DFT results

Compound & Space group & Case & Theory & Remark & Result \\
\hline
ZrSi2 & Cmcm & freestanding 1.19 nm (110) film, 20 atomic planes, both surfaces truncated at the Si plane 0.37 Å above the next Si plane & PBEsol on rescaled r2SCAN geometries & this method missed its lab check on elements' work functions & work function 4.95 eV \\
I/Rh(100) with 13.9 I atoms nm⁻² adsorbed on the originally clean surface & - & 1.15 nm² surface cell & RPBE//r2SCAN+rVV10 & a rebuilt layer, which a real surface needn't reach; r2SCAN+rVV10 missed its lab check on level shifts; r2SCAN+rVV10's magnetism here may be an artefact & work function 5.68 eV; change in work function from the unmodified surface 0.76 eV \\
Ti & P63/mmc & freestanding 1.86 nm (0001) film, 8-atomic-layer-thick film & r2SCAN & this method missed its lab check on elements' work functions; magnetic here, unlike the bulk, perhaps spuriously & work function 4.00 eV \\
Ir(111), with a quarter layer of O in fcc hollows (2×2), after adsorbing 23.6 F per nm² & - & 1.02 nm² cell & rev-vdW-DF2//r2SCAN+rVV10 & a rebuilt layer, which a real surface needn't reach; r2SCAN+rVV10 missed its lab check on level shifts & work function 8.21 eV; change in work function from the unmodified surface 2.36 eV \\
Ni & Fm-3m & freestanding 1.21 nm (100) film, 7-atomic-layer-thick film & r2SCAN on rescaled PBEsol geometries & this method missed its lab check on elements' work functions & work function 4.96 eV \\
Pt2Si & I4/mmm & freestanding [110]-oriented nanowire, 0.8 nm in diameter,, modeled as a periodic Pt12Si6 cell of 18 atoms & r2SCAN & this method missed its lab check on elements' work functions; counted from a Fermi level inside its gap & work function 4.97 eV \\
PdSi & Pnma & freestanding [010]-oriented nanowire, 0.57 nm in diameter,, modeled as a periodic Pd3Si3 cell of 6 atoms & PBEsol on rescaled r2SCAN geometries & this method missed its lab check on elements' work functions; counted from a Fermi level inside its gap & work function 4.73 eV \\
initially clean ZrN(100) after adsorption of 9.5 I atoms per nm² & - & 0.84 nm² surface cell & RPBE//r2SCAN+rVV10 & - & work function 4.38 eV; change in work function from the unmodified surface 2.25 eV \\